First-principles data

r2SCAN+rVV10//rev-vdW-DF2 predicts that the reaction CHCHCHCC* → CCHCHCC* + H* on Mo(111) (remark: not checked against measurements) has a reaction energy at infinite separation of the adsorbed species of -0.03 eV.

r2SCAN+rVV10 gives the reaction W(CO)6 → W(CO)5* + CO* on clean W(110) surface (1.13 nm² supercell) (remark: not checked against measurements; other bonds change too) a ΔE, separated reactants → adsorbed products, annealed surface of -6.15 eV.

optB88-vdW//rev-vdW-DF2 gives the CH3CH* + O* → CH3C* + OH* step on the (211) surface of Rh (remark: not checked against measurements) a reaction energy at infinite separation of the adsorbed species of -0.62 eV.

optB88-vdW//r2SCAN+rVV10 gives the reaction N-H* + Mo(NMe2)4 → N-Mo(NMe2)3* + HNMe2 (Mo(NMe2)4 = tetrakis(dimethylamido)molybdenum) on AlN(0001), with NH2 on three in four of the top Al atoms and NH3 on the rest (1.00 nm² cell) (remark: not checked against measurements; a structure isn't fully relaxed; the polar slab has an unscreened field) an energy of the separated products relative to the separated reactants of -0.31 eV.

r2SCAN+rVV10//rev-vdW-DF2 predicts that the reaction dmap* + O* → CH3N(CH2)CH2CH(CH3)O* + OH* on Ni(111) (dmap: 1-dimethylamino-2-propoxide) (remark: not checked against measurements) has a reaction energy at infinite separation of the adsorbed species of 0.15 eV.

rev-vdW-DF2//r2SCAN+rVV10 predicts that the reaction SiHCl(g) → SiHCl* (addition to dangling bonds; one Si atom bonds to the bare site) at a bare Si atom on otherwise H-terminated 4H-SiC(0001) (with an H-terminated Si neighbour, 0.98 nm² supercell) (remark: not checked against measurements) has a product energy referenced to the separated reactants of -2.02 eV.

rev-vdW-DF2//r2SCAN+rVV10 predicts that the reaction Ru(tmm)(CO)3 → C7H5O3Ru* + H* (by C-H scission; Ru(tmm)(CO)3 = tricarbonyl(trimethylenemethane)ruthenium) at a full inhibitor layer of 2,2,6,6-tetramethyl-3,5-heptanedione (enol) (bound by Hthd → C11H19O2* + ½ H2; 1.9 per nm²) on clean Ru(0001) surface (1.57 nm² supercell) (remark: not checked against measurements; the inhibitors move aside, over an unknown barrier) has an energy change of reaction from isolated reactants to adsorbed products of 1.37 eV.

RPBE//rev-vdW-DF2 gives the surface reaction Sc(CH3NC(CH3)NCH2)(ads) → Sc(ads) + CH3NC(CH3)NCH2(ads) on Al3Sc(111), Al/Sc-terminated (remark: this method puts whole depositions too far uphill) a reaction energy at infinite separation of the adsorbed species of 1.03 eV.

optB88-vdW//rev-vdW-DF2 predicts that Al(N(CH3)2)Cl* → Al(N(CH3)2)* + Cl* on the Al/Ir-terminated IrAl(110) surface (remark: this method puts whole depositions too far uphill) has a reaction energy at infinite separation of the adsorbed species of 0.80 eV.

optB88-vdW//r2SCAN+rVV10 gives the reaction O-[C5H13O2Si]* + MoO2Cl2 → O-MoOCl2(O[C5H13O2Si])* at a full inhibitor layer of trimethoxy(propyl)silane (bound by Si(nPr)(OMe)3 + H* → SiC5H13O2* + CH4O; 2.5 per nm²) on amorphous HfO2 with 6.7 OH per nm² (1.19 nm² cell) (remark: not checked against measurements; one patch of a glass that a learned potential made) an energy change of reaction from isolated reactants to adsorbed products of -0.31 eV.

optB88-vdW//rev-vdW-DF2 predicts that the reaction Si2H6* + Br* → SiH3SiH2* + HBr* on Si/Ti-terminated C54-TiSi2(131) (axes a < b < c) (remark: not checked against measurements; an adsorbate has partly split) has a reaction energy at infinite separation of the adsorbed species of 1.72 eV.

optB88-vdW//r2SCAN+rVV10 gives the reaction [C2H3O2]* + HfI4 → I* + [C2H3O2]HfI3* at a full inhibitor layer of acetic acid (bound by AcOH → C2H3O2* + ½ H2; 6.7 per nm²), less one molecule per cell, on clean Cu(111) surface (1.48 nm² supercell) (remark: not checked against measurements) an energy change of reaction from isolated reactants to adsorbed products of -2.61 eV.

r2SCAN+rVV10 gives the reaction [C4H9S]* + MoCl5 → Cl* + [C4H9S]MoCl4 at a full inhibitor layer of butanethiol (bound by BuSH + OH* → C4H9S* + H2O; 4.1 per nm²), less one molecule per cell, on amorphous MoO3 with 4.1 OH per nm² (a model of molybdenum's native oxide) (1.46 nm² cell) (remark: not checked against measurements; one patch of a glass that a learned potential made; other bonds change too) an energy of the separated products relative to the separated reactants of 0.33 eV.

r2SCAN+rVV10//rev-vdW-DF2 gives the elementary step CCHOH* + * → CCHO* + H* on Ir(111) (remark: not checked against measurements) a reaction energy at infinite separation of the adsorbed species of 0.29 eV.

rev-vdW-DF2 on r2SCAN+rVV10 geometries predicts that the reaction B-N + H2O → B-OH + H-N of one molecule with one B-N bond in SiBCN glass (H atomic fraction 8%, model stoichiometry Si28B24N54C8H10) (single typical site: bond length 1.43 Å, B under attack with 3 N neighbors, departing N with 3 B neighbors and angles to the bond of 111° and 123°) (remark: the same calculation in r2SCAN+rVV10 missed its lab check on reaction energies; the glass is a bond-switching model; this glass's gap and easiest reactions may be those of defects; the attacked bond doesn't fully break) has a reaction energy relative to the gas-phase molecule and the pristine glass (negative = exothermic) of 0.30 eV.

r2SCAN+rVV10 predicts that the reaction Ge (second layer) + Si (top layer) → Ge (top layer) + Si (second layer) (direct exchange between the top two layers; the two bonded atoms swap places directly, with no adatom or vacancy to help) on Cl-covered Si(001)-2×1, strained by −3.0% in its plane (2.22 nm² surface cell) (remark: not checked against measurements) has an energy of the products relative to the reactants of 0.35 eV.